cubic Ir (Fm-3m, #225), kink in the [1-10]-directed step bounding the (110) terrace, from the unreconstructed (10 11 -2) vicinal surface, kink spacing 10.8 Å, terrace width 10.1 Å by RPBE on rescaled PBEsol geometries (remark: the same calculation in r2SCAN+rVV10 missed its lab check; not converged with the slab's thickness or the k-mesh) → mean distance between thermal kinks (estimated at 25 °C for independent kinks) 24000 nm, mean distance between thermal kinks (estimated at 200 °C for independent kinks) 280 nm, mean distance between thermal kinks (estimated at 400 °C for independent kinks) 29 nm